Calculated properties

According to GFN1-xTB (tight binding), ordered Ga0.5Al0.5P0.25As0.75 in Cm (uniaxial strain ε = -2% along [100]) has a volume per atom of 22 Å3/atom. At the GGA-PBE level, ordered Rb0.5Li0.5TaO3 in R3 (in the KLiTa2O6 lattice) shows a mean nearest-neighbour (NN) spacing of 2.027 Å and an average distance from the Rb site to its 12 nearest neighbors of 2.838 Å. According to GGA-PBEsol, corundum V2O3 (uniaxial strain ε = -1.2% along [0001]) has an avg. transverse strain εT of 0.482 %. At the GGA-PBEsol level, IrCo3GeSi3 in R3 (uniaxial strain ε = +1% along [11-20]) shows a strain energy per atom of 0.892 meV/atom and a longitudinal stress in uniaxial tension (+) or compression (−) of 2.462 GPa.